orthorhombic BaNiGe (001) [Cmce, #64], 7.7 Å thick film
functional: r2SCAN
mean NN distance: 2.581 angstrom
distance between the top and bottom atomic planes of the slab: 6.572 angstrom
minimum nearest-neighbour distance: 2.201 angstrom

monoclinic Sn₅Se₅S (100) [C2/m, #12], 12.2 Å thick film
functional: r2SCAN
mean NN distance: 2.694 angstrom
distance between the top and bottom atomic planes of the slab: 10.90 angstrom
minimum nearest-neighbour distance: 2.593 angstrom

Ba₂TiSe₄, (100) thin film, film thickness ~7 Å, plane indexed on the ordered lattice, Te replacing the outermost Se atoms
functional: PBEsol
mean NN distance: 2.740 angstrom
distance between the outermost atomic planes: 6.605 angstrom
minimum distance d_min from a substitution site to any atom in the rest of the slab: 2.622 angstrom

Rb2SrSnTe4 [I-42m], (001) surface, 15.9 Å film
functional: HSE06
mean NN distance: 3.037 angstrom
distance between the top and bottom atomic planes of the slab: 15.33 angstrom
minimum nearest-neighbour distance: 2.749 angstrom